PW91 predicts that orthorhombic TaTi2VSi4 (Pmm2, orthorhombic) has a mean density of states in a window of roughly ±0.2 eV centred on E_F of 0.583 states/eV per atom.
GGA-PBE gives trigonal VMoSSe3 (P3m1, trigonal) a net magnetization of 0.16 μB per atom.